Simulation summary

ordered InP0.5As0.5 (space group I-42d) by r²SCAN -> formation energy -0.38 eV/atom
NiInCu2 (space group I-4m2) by r²SCAN -> formation energy -0.02 eV/atom
CsAgZnTe2 (space group I-4m2) by GGA-PBEsol -> formation energy -0.54 eV/atom
Ti3AlC (space group Pm-3m) by HSE (remark: doubtful: it includes the strain energy of another functional's geometry) -> formation energy -0.69 eV/atom
In2Ga2SbAs3 (space group P4mm) by GGA-PBEsol -> formation energy 0.00 eV/atom
Sr2PtAuN (space group P4/mmm) by r²SCAN -> formation energy -0.79 eV/atom
ZnTe (space group P63mc) by PBEsol+D3 -> formation energy -0.18 eV/atom [experiment: ZnTe (zincblende, F-43m): formation enthalpy = -120.5 kJ/mol, or -0.6244 eV/atom (298 K)]
Ag3ZnAl6 (space group P-3m1) by SevenNet-l3i5 (machine-learned potential) -> formation energy -0.03 eV/atom
ZnHOF (space group Pmn21) by r²SCAN -> formation energy -1.80 eV/atom
TbFe2B2 (space group I4/mmm) by MACE-MPA-0 (machine-learned potential) -> formation energy -0.45 eV/atom
K4Na2Li2Te3Se (space group Fmm2) by GGA-PBEsol -> formation energy -1.03 eV/atom
Ag2AuIn (space group P4/mmm) by HSE (remark: doubtful: it includes the strain energy of another functional's geometry) -> formation energy -0.13 eV/atom